First-principles data

r²SCAN run on beta-gallia (C2/m, No. 12), Sn at the Ga position, octahedral Ga site, charge +1 finished: on-site force constant of Sn (softest direction) = 23.1 eV/Å², on-site force constant of Sn (intermediate direction) = 30.3 eV/Å², on-site force constant of Sn (stiffest direction) = 33.6 eV/Å²
HSE06 run on cubic MgO (magnesium monoxide) (Fm-3m, No. 225), Sn at the Mg position, neutral finished: on-site force constant of Sn (in any direction) = 13.6 eV/Å²
HSE06 run on zinc-blende GaP (F-43m), Sn on P's site, charge -1 finished: on-site force constant of Sn (in any direction) = 13.9 eV/Å²
r²SCAN run on ZB indium monoarsenide, Sn at the In position, charge +1 (remark: the host's gap nearly or wholly closes in this functional) finished: on-site force constant of Sn (in any direction) = 9.6 eV/Å²
r²SCAN run on 4H-SiC (P63mc), Sn on C's site, 4H polytype, hexagonal (h) C site, neutral finished: on-site force constant of Sn (softest direction) = 27.4 eV/Å², on-site force constant of Sn (intermediate direction) = 28.4 eV/Å², on-site force constant of Sn (stiffest direction) = 28.4 eV/Å²
PBEsol run on c-boron monophosphide, Sn at the B position, charge +1 (remark: from a small supercell, whose images affect the defect strongly) finished: on-site force constant of Sn (in any direction) = 21.6 eV/Å²
r²SCAN run on monoclinic HfO2 (P21/c), Sn on Hf's site, neutral finished: on-site force constant of Sn (softest direction) = 20.5 eV/Å², on-site force constant of Sn (intermediate direction) = 24.3 eV/Å², on-site force constant of Sn (stiffest direction) = 26.0 eV/Å²